the reaction of [Ga(H$_2$O)$_6$]³⁺ with C$_2$F$_3$O$_2$⁻ in water to give [Ga(C$_2$F$_3$O$_2$)(H$_2$O)$_5$]²⁺ and H$_2$O (ligand, in any protonation state: trifluoroacetate) was studied in PBE0-D3(BJ)/SMD//B3LYP-D4 with no outer waters (remark: the same calculation in ωB97M-V/SMD missed its lab check; the method's mean absolute error on like measurements is 8.8 log units), where its log K for binding at 25 °C equals 6.5.

[Ga(H$_2$O)$_6$]^3+ + NH$_3$ <=> [Ga(NH$_3$)(H$_2$O)$_5$]^3+ + H$_2$O (aqueous) was studied in ωB97M-V/SMD//B3LYP-D4 with no outer waters (remark: this method missed its lab check; the method's mean absolute error on like measurements is 8.1 log units), where its log K for binding at 25 °C equals 7.6 and its standard Gibbs free energy of reaction at 25 °C equals -43.6 kJ/mol.

[Zn(CH$_2$N$_5$)(H$_2$O)$_5$]⁺(aq) + CH$_2$N$_5$⁻(aq) ⇌ [Zn(CH$_2$N$_5$)$_2$(H$_2$O)$_4$](aq) + H$_2$O (ligand, in any protonation state: 5-aminotetrazolate) was studied in LC-ωPBE-D3(BJ)/SMD//B3LYP-D4 with no outer waters (remark: the same calculation in ωB97M-V/SMD missed its lab check; the method's mean absolute error on like measurements is 8.8 log units), where its log K for binding at 25 °C equals 5.4.

Within r²SCAN-D4/SMD//B3LYP-D4 with 12 explicit outer waters, the ligand exchange [Zn(H$_2$O)$_6$]²⁺ + C$_3$H$_2$O$_4$²⁻ ⇄ [Zn(C$_3$H$_2$O$_4$)(H$_2$O)$_4$]⁰ + 2 H$_2$O in aqueous medium (ligand, in any protonation state: malonate) (remark: the same calculation in ωB97M-V/SMD missed its lab check; the method's mean absolute error on like measurements is 1.9 log units) is found to have a log K for binding at 25 °C of 6.0.

Within PBE0-D3(BJ)/SMD//B3LYP-D4 with 12 explicit outer waters, the reaction of [Ru(H$_2$O)$_6$]³⁺ with HO$_2$⁻ in water to give [Ru(HO$_2$)(H$_2$O)$_5$]²⁺ and H$_2$O (ligand, in any protonation state: peroxide) (remark: the same calculation in ωB97M-V/SMD missed its lab check; the method's mean absolute error on like measurements is 2.2 log units) is found to have a log K for binding at 25 °C of 14.0.

Within ωB97M-V/SMD//B3LYP-D4 with no outer waters, [Cr(HO$_2$)$_2$(H$_2$O)$_4$]⁺(aq) + HO$_2$⁻(aq) ⇌ [Cr(HO$_2$)$_3$(H$_2$O)$_3$](aq) + H$_2$O (ligand, in any protonation state: peroxide) (remark: this method missed its lab check; the method's mean absolute error on like measurements is 8.1 log units) is found to have a log K for binding at 25 °C of 14.5 and a standard Gibbs free energy of reaction at 25 °C of -82.7 kJ/mol.

Within PBE0-D3(BJ)/SMD//B3LYP-D4 with 12 explicit outer waters, the aqueous equilibrium [Sn(H2O)5]²⁺ + SO4²⁻ ⇌ [Sn(SO4)(H2O)3] + 2 H2O (ligand, in any protonation state: sulfate) (remark: the same calculation in ωB97M-V/SMD missed its lab check; the method's mean absolute error on like measurements is 2.2 log units) is found to have a log K for binding at 25 °C of 3.4.

Within PBE0-D3(BJ)/SMD//B3LYP-D4 with no outer waters, [Sr(H$_2$O)$_9$]²⁺ + C$_5$H$_7$O$_2$⁻ = [Sr(C$_5$H$_7$O$_2$)(H$_2$O)$_6$]⁺ + 3 H$_2$O (aqueous) (ligand, in any protonation state: acetylacetonate) (remark: the same calculation in ωB97M-V/SMD missed its lab check; the method's mean absolute error on like measurements is 8.8 log units) is found to have a log K for binding at 25 °C of 8.4.

Within r²SCAN-D4/SMD//B3LYP-D4 with 12 explicit outer waters, the aqueous equilibrium [Ag(NH3)2]⁺ + NH3 ⇌ [Ag(NH3)3]⁺ (remark: the same calculation in ωB97M-V/SMD missed its lab check; the method's mean absolute error on like measurements is 1.9 log units) is found to have a log K for binding at 25 °C of 0.2.

Within ωB97M-V/SMD//B3LYP-D4 with no outer waters, the aqueous-phase ligand exchange between [TiF$_4$(H$_2$O)$_2$] and F⁻ yielding [TiF$_5$(H$_2$O)]⁻ + H$_2$O (remark: this method missed its lab check; the method's mean absolute error on like measurements is 8.1 log units) is found to have a log K for binding at 25 °C of 19.1 and a standard Gibbs free energy of reaction at 25 °C of -108.8 kJ/mol.

Within LC-ωPBE-D3(BJ)/SMD//B3LYP-D4 with no outer waters, [Cu(H$_2$O)$_6$]²⁺ + C$_2$H$_4$NO$_2$⁻ = [Cu(C$_2$H$_4$NO$_2$)(H$_2$O)$_3$]⁺ + 3 H$_2$O (aqueous) (ligand, in any protonation state: acetohydroxamate) (remark: the same calculation in ωB97M-V/SMD missed its lab check; the method's mean absolute error on like measurements is 8.8 log units) is found to have a log K for binding at 25 °C of 24.3.

the aqueous equilibrium [CoF5(H2O)]²⁻ + F⁻ ⇌ [CoF6]³⁻ + H2O was studied in LC-ωPBE-D3(BJ)/SMD//B3LYP-D4 with no outer waters (remark: the same calculation in ωB97M-V/SMD missed its lab check; the method's mean absolute error on like measurements is 8.8 log units; a species may have a lower form), where its log K for binding at 25 °C equals 4.0.

Within ωB97M-V/SMD//B3LYP-D4 with 12 explicit outer waters, the aqueous equilibrium [Ru(H2O)6]³⁺ + C3H10N2 ⇌ [Ru(C3H10N2)(H2O)4]³⁺ + 2 H2O (ligand, in any protonation state: 1,3-diaminopropane) (remark: this method missed its lab check; the method's mean absolute error on like measurements is 1.8 log units) is found to have a log K for binding at 25 °C of 21.4 and a standard Gibbs free energy of reaction at 25 °C of -122.3 kJ/mol.

Within DLPNO-CCSD(T)/CBS//B3LYP-D4 plus ωB97M-V/SMD solvation with no outer waters, the aqueous equilibrium [Zn(H2O)6]²⁺ + CH3O3S⁻ ⇌ [Zn(CH3O3S)(H2O)5]⁺ + H2O (ligand, in any protonation state: methanesulfonate) (remark: the same calculation in ωB97M-V/SMD missed its lab check; the method's mean absolute error on like measurements is 9.5 log units) is found to have a log K for binding at 25 °C of 1.5.

Within ωB97M-V/SMD//B3LYP-D4 with 12 explicit outer waters, the aqueous equilibrium [Pb(H2O)6]²⁺ + NH2OH ⇌ [Pb(NH2OH)(H2O)5]²⁺ + H2O (ligand, in any protonation state: hydroxylamine) (remark: this method missed its lab check; the method's mean absolute error on like measurements is 1.8 log units) is found to have a log K for binding at 25 °C of 3.2 and a standard Gibbs free energy of reaction at 25 °C of -18.5 kJ/mol.

the ligand exchange [Pb(H$_2$O)$_6$]²⁺ + C$_6$H$_4$O$_2$²⁻ ⇄ [Pb(C$_6$H$_4$O$_2$)(H$_2$O)$_2$]⁰ + 4 H$_2$O in aqueous medium (ligand, in any protonation state: catecholate) was studied in ωB97M-V/SMD//B3LYP-D4 with no outer waters (remark: this method missed its lab check; the method's mean absolute error on like measurements is 8.1 log units), where its log K for binding at 25 °C equals 30.4 and its standard Gibbs free energy of reaction at 25 °C equals -173.6 kJ/mol.

the ligand substitution [Al(H$_2$O)$_6$]³⁺ + C$_3$H$_5$O$_3$⁻ → [Al(C$_3$H$_5$O$_3$)(H$_2$O)$_4$]²⁺ + 2 H$_2$O in water (ligand, in any protonation state: L-lactate) was studied in DLPNO-CCSD(T)/CBS//B3LYP-D4 plus ωB97M-V/SMD solvation with no outer waters (remark: the same calculation in ωB97M-V/SMD missed its lab check; the method's mean absolute error on like measurements is 9.5 log units), where its log K for binding at 25 °C equals 13.3.

Within r²SCAN-D4/SMD//B3LYP-D4 with no outer waters, the aqueous equilibrium [Cu(H2O)4]⁺ + C6H6NO6³⁻ ⇌ [Cu(C6H6NO6)(H2O)]²⁻ + 3 H2O (ligand, in any protonation state: nitrilotriacetate) (remark: the same calculation in ωB97M-V/SMD missed its lab check; the method's mean absolute error on like measurements is 8.8 log units) is found to have a log K for binding at 25 °C of 19.0.

Within PBE0-D3(BJ)/SMD//B3LYP-D4 with 12 explicit outer waters, the reaction [Zn(H$_2$O)$_6$]²⁺ + C$_6$H$_5$O$_7$³⁻ ⇌ [Zn(C$_6$H$_5$O$_7$)(H$_2$O)$_3$]⁻ + 3 H$_2$O in aqueous solution (ligand, in any protonation state: citrate) (remark: the same calculation in ωB97M-V/SMD missed its lab check; the method's mean absolute error on like measurements is 2.2 log units) is found to have a log K for binding at 25 °C of 13.9.

the aqueous equilibrium [Fe(H2O)6]³⁺ + CH4N2O ⇌ [Fe(CH4N2O)(H2O)5]³⁺ + H2O (ligand, in any protonation state: urea) was studied in ωB97M-V/C-PCM//B3LYP-D4 with no outer waters (remark: the same calculation in ωB97M-V/SMD missed its lab check), where its log K for binding at 25 °C equals 7.7.

Within ωB97M-V/SMD//B3LYP-D4 with no outer waters, the aqueous-phase ligand exchange [Co(H$_2$O)$_6$]²⁺ + NCS⁻ → [Co(NCS)(H$_2$O)$_5$]⁺ + H$_2$O (ligand, in any protonation state: thiocyanate) (remark: this method missed its lab check; the method's mean absolute error on like measurements is 8.1 log units) is found to have a log K for binding at 25 °C of 5.5 and a standard Gibbs free energy of reaction at 25 °C of -31.4 kJ/mol.

Within r²SCAN-D4/SMD//B3LYP-D4 with 12 explicit outer waters, the ligand exchange [Co(H$_2$O)$_6$]²⁺ + C$_4$H$_4$O$_6$²⁻ ⇄ [Co(C$_4$H$_4$O$_6$)(H$_2$O)$_3$]⁰ + 3 H$_2$O in aqueous medium (ligand, in any protonation state: L-tartrate) (remark: the same calculation in ωB97M-V/SMD missed its lab check; the method's mean absolute error on like measurements is 1.9 log units) is found to have a log K for binding at 25 °C of 7.2.

Within ωB97M-V/SMD//B3LYP-D4 with 12 explicit outer waters, [Cd(H$_2$O)$_7$]²⁺ + H$_2$PO$_4$⁻ = [Cd(H$_2$PO$_4$)(H$_2$O)$_5$]⁺ + 2 H$_2$O (aqueous) (ligand, in any protonation state: phosphate) (remark: this method missed its lab check; the method's mean absolute error on like measurements is 1.8 log units) is found to have a log K for binding at 25 °C of 2.0 and a standard Gibbs free energy of reaction at 25 °C of -11.5 kJ/mol.

the aqueous equilibrium [Co(NH3)4(H2O)2]²⁺ + NH3 ⇌ [Co(NH3)5(H2O)]²⁺ + H2O was studied in ωB97M-V/SMD//B3LYP-D4 with no outer waters (remark: this method missed its lab check; the method's mean absolute error on like measurements is 8.1 log units), where its log K for binding at 25 °C equals 2.8 and its standard Gibbs free energy of reaction at 25 °C equals -16.1 kJ/mol.

Within PBE0-D3(BJ)/SMD//B3LYP-D4 with 12 explicit outer waters, the addition of one C$_2$H$_4$NO$_2$⁻ ligand to [Ni(C$_2$H$_4$NO$_2$)(H$_2$O)$_4$]⁺ in water to form neutral [Ni(C$_2$H$_4$NO$_2$)$_2$(H$_2$O)$_2$] with loss of 2 H$_2$O (ligand, in any protonation state: glycinate) (remark: the same calculation in ωB97M-V/SMD missed its lab check; the method's mean absolute error on like measurements is 2.2 log units) is found to have a log K for binding at 25 °C of 4.7.

the reaction [Mn(HO$_2$)$_2$(H$_2$O)$_4$] + HO$_2$⁻ ⇌ [Mn(HO$_2$)$_3$(H$_2$O)$_3$]⁻ + H$_2$O in aqueous solution (ligand, in any protonation state: peroxide) was studied in ωB97M-V/SMD//B3LYP-D4 with 12 explicit outer waters (remark: this method missed its lab check; the method's mean absolute error on like measurements is 1.8 log units), where its log K for binding at 25 °C equals 1.3 and its standard Gibbs free energy of reaction at 25 °C equals -7.6 kJ/mol.

Within ωB97M-V/SMD//B3LYP-D4 with no outer waters, the aqueous equilibrium [In(NH2OH)(H2O)5]³⁺ + NH2OH ⇌ [In(NH2OH)2(H2O)4]³⁺ + H2O (ligand, in any protonation state: hydroxylamine) (remark: this method missed its lab check; the method's mean absolute error on like measurements is 8.1 log units) is found to have a log K for binding at 25 °C of 3.8 and a standard Gibbs free energy of reaction at 25 °C of -21.8 kJ/mol.

the aqueous equilibrium [Fe(CN)3(H2O)3]⁻ + CN⁻ ⇌ [Fe(CN)4(H2O)2]²⁻ + H2O (ligand, in any protonation state: cyanide) was studied in r²SCAN-D4/SMD//B3LYP-D4 with 12 explicit outer waters (remark: the same calculation in ωB97M-V/SMD missed its lab check; the method's mean absolute error on like measurements is 1.9 log units; a species may have a lower form), where its log K for binding at 25 °C equals 21.7.

Within LC-ωPBE-D3(BJ)/SMD//B3LYP-D4 with no outer waters, the aqueous equilibrium [Sc(H2O)7]³⁺ + HPO4²⁻ ⇌ [Sc(HPO4)(H2O)5]⁺ + 2 H2O (ligand, in any protonation state: phosphate) (remark: the same calculation in ωB97M-V/SMD missed its lab check; the method's mean absolute error on like measurements is 8.8 log units) is found to have a log K for binding at 25 °C of 23.8.

Within r²SCAN-D4/SMD//B3LYP-D4 with 12 explicit outer waters, the binding of F⁻ to [MoF$_5$(H$_2$O)]²⁻ in water to give [MoF$_6$]³⁻ and H$_2$O (remark: the same calculation in ωB97M-V/SMD missed its lab check; the method's mean absolute error on like measurements is 1.9 log units) is found to have a log K for binding at 25 °C of -1.3.

the reaction of [Y(H$_2$O)$_8$]³⁺ with H$_3$SiO$_4$⁻ in water to give [Y(H$_3$SiO$_4$)(H$_2$O)$_7$]²⁺ and H$_2$O (ligand, in any protonation state: silicate) was studied in ωB97M-V/SMD//B3LYP-D4 with no outer waters (remark: this method missed its lab check; the method's mean absolute error on like measurements is 8.1 log units), where its log K for binding at 25 °C equals 11.9 and its standard Gibbs free energy of reaction at 25 °C equals -68.1 kJ/mol.

Within PBE0-D3(BJ)/SMD//B3LYP-D4 with 12 explicit outer waters, the aqueous-phase ligand exchange between [RuF₄(H₂O)₂] and F⁻ yielding [RuF₅(H₂O)]⁻ + H₂O (remark: the same calculation in ωB97M-V/SMD missed its lab check; the method's mean absolute error on like measurements is 2.2 log units) is found to have a log K for binding at 25 °C of 0.1.